Computed values

TiTaMoRu₃ (space group P3m1, trigonal)
functional: r2SCAN
ΔH_f: -0.28 eV per atom

Mg₂PtSn (space group P4/mmm, tetragonal)
functional: PET-MAD-S 1.6 (machine-learned potential)
G_Hill: 18.48 GPa
E_Hill: 50.39 GPa
elastic constant C11: 85.00 GPa
elastic constant C12: 53.38 GPa
elastic constant C13: 48.79 GPa
elastic constant C33: 81.14 GPa

L12 VPt₃, uniaxial strain ε = -1% along [111]
functional: LAK
remark: doubtful
mean Fermi speed: 3.145 10⁵ m/s

TaIrRuAl (space group R3m, rhombohedral)
functional: HISS
DOS near E_F (about ±0.4 eV): 0.740 states/eV per atom

Mg2PtGaO6 (space group R3)
functional: MACE-MPA-0 (machine-learned potential)
elastic constant C44: 58.09 GPa
Poisson's ratio ν_H in the Hill approximation: 0.330
longitudinal wave velocity of the polycrystalline aggregate: 6.043 km s⁻¹
v_t (polycrystal): 3.043 km s⁻¹
θ_D from the mean sound velocity: 463.1 K

Ni2CuIn (space group I-4m2)
functional: PBEsol
cell volume per atom: 12.8 Å3/atom

Sc3N2 (space group R-3m)
functional: SevenNet-0 (machine-learned potential)
remark: without LO-TO splitting
ω_max(Γ): 565 cm⁻¹

K₅AuO₂S (space group P4/mmm, tetragonal)
functional: PBEsol
ΔH_f: -1.06 eV per atom

V₅Ni (space group Cmmm, orthorhombic), at p = 4.5 GPa
functional: r2SCAN
lowest optical-branch frequency at the BZ center (negative for an imaginary mode): 147.3 cm⁻¹

NaIrTe₂ (space group P6₃/mmc, hexagonal), biaxial ε_∥ = +0.75%, (0001) plane
functional: MS1
strain energy per atom: 1.110 meV per atom
direction-averaged in-plane stress σ_ip (positive for tension): 0.974 GPa

Cd₄MgZnSe₅Te (space group Cm, monoclinic)
functional: BLYP+D3(BJ)
conduction-band effective mass: 0.09 m_0

Ba2Cd2In (space group Immm)
functional: PBEsol
electrical resistivity at 300 K: 90.2 micro-ohm cm

GaAlS₂Se (space group Cm, monoclinic), uniaxial strain ε = -2.4% along [010]
functional: evGW@r²SCAN
computed min. direct gap: 3.701 eV

Y₅Ga (space group P4/mmm, tetragonal)
functional: r2SCAN
cell volume per atom: 30.0 Å3/atom

fluorite-type platinum dialuminide (space group Fm3̄m, cubic), uniaxial strain ε = -1.2% along [111]
functional: PBEsol
lowest optical-branch frequency at the BZ center (negative for an imaginary mode): 239.1 cm⁻¹

ZnPb₃S₄ (space group C2/m, monoclinic)
functional: r2SCAN
remark: doubtful: it relaxed to a cell whose proportions differ from the given one's by over 8%; without LO-TO splitting
ω_max(Γ): 405 cm⁻¹